DFT results

crystal; symmetry; case; experiment; method; remark; result
ordered Cd0.25Hg0.25Zn0.5S; No. 82; neutral V_{Cd}, 32-atom host supercell; -; AK13; doubtful: the moment doesn't fit the electron count, so bands are partly filled on this k-mesh; "net magnetic moment of the simulation cell (spin only) 1.543 μ_B; highest spin magnetic moment among all atomic sites 0.204 μ_B"
WMo3Se4Te4; Cm; -; -; PET-OMat-S+D3(BJ) (machine-learned potential); -; enthalpy of formation -0.4 eV atom⁻¹
K2FeNiCl6; C2; -; -; SevenNet-0 (machine-learned potential); doubtful: the cell and its end members may not have kept one structure; ΔH_mix relative to KFeCl3 (C2/m) and KNiCl3 (C2/m) -6.326 meV atom⁻¹
double perovskite NbAlSr2O6; -; Zr_{Nb}, 1 in every 4 substituted; -; DD-RSH-CAM; doubtful: the run may have ended in a false, metastable or unconverged electronic or spin state; "calculated largest spacing between adjacent energy levels near the Fermi level 4.962 eV; calculated gap between the highest occupied and lowest unoccupied levels 0.000 eV; net magnetic moment of the simulation cell (spin only) 0.500 μ_B; highest spin magnetic moment among all atomic sites 0.084 μ_B"
yttrium scandium indium nitride Y3Sc2InN6; No. 164; -; -; TPSSh; -; "calculated largest spacing between adjacent energy levels near the Fermi level 1.080 eV; calculated gap between the highest occupied and lowest unoccupied levels 1.080 eV"
indium gallium zinc oxide InGaZnO4; No. 160; -; InGaZnO4 (phase not stated): band gap = 3.4 eV; vdW-DF2; -; "calculated largest spacing between adjacent energy levels near the Fermi level 1.430 eV; calculated gap between the highest occupied and lowest unoccupied levels 1.430 eV"
ordered LiHf0.5Zr1.5N3; No. 8; -; -; DFT-r2SCAN; -; enthalpy of formation -1.7 eV atom⁻¹
Cu2ZrF8; I422; (101) surface, 14.1 Å film; -; DFT-PBEsol; -; net magnetization 0.2 μB/atom